Computed values

Within HSE06 ΔSCF, a Ge atom (bonded to 4 O at 1.72 to 1.89 Å; 2.3 Å from the defect's centre; 2.2 Å into the amorphous GeO2 from the interface) at interstitial H (charge +1; 0.1 Å into the amorphous GeO2 from the interface) in a stack of GeO2/Ge(001) stack (remark: atoms' shifts narrowly missed their lab check; one small model of the interface; includes this model's interface dipole) is found to have a Ge 2p BE shift (zero at the mean line inside defect-free Ge) of 3.12 eV.
Within PBEsol ΔSCF on r2SCAN geometries, Ge on Y's site next to interstitial H in cubic Y2O3 [Ia-3] (charge 0, on the Y site with 6 O at 2.28 Å, atom: Ge with 3 O at 1.89 to 2.00 Å, part of the defect) (remark: such values missed their lab check) is found to have a Ge 2p XPS chemical shift vs. Ge on the Y site (q = +1) of -1.29 eV.
A Ge atom (bonded to 3 Si at 2.36 to 2.37 Å and 1 Ge at 2.43 Å; 4.5 Å from the defect's centre; 7.7 Å into the Si0.75Ge0.25 from the other interface) at interstitial H (charge -1; 8.9 Å into the Si0.75Ge0.25 from the interface) in a stack of SiO2 on Si0.75Ge0.25(001) pseudomorphic to Si was studied in PBEsol ΔSCF on HSE06 geometries (remark: atoms' shifts narrowly missed their lab check; one small model of the interface; the alloy is an ordered stand-in), where its Ge 2p core-level shift relative to the mean binding energy inside defect-free Si0.75Ge0.25 equals -0.26 eV, its ΔE_init(Ge 2p) relative to the mean binding energy inside defect-free Si0.75Ge0.25 equals -0.25 eV and its total Ge 2p BE shift minus its initial-state part (ref. mean line inside defect-free Si0.75Ge0.25) equals -0.01 eV.
A vacancy–Ga defect pair (VO–GaGe) in rutile germania [P4_2/mnm, tetragonal] (charge -1, atom: Ge with 5 O at 1.91 to 1.95 Å, 1.8 Å from the defect) was studied in PBEsol ΔSCF on r2SCAN geometries (remark: such values missed their lab check), where its Ge 2p core-level binding energy shift from the defect-free crystal equals -0.99 eV.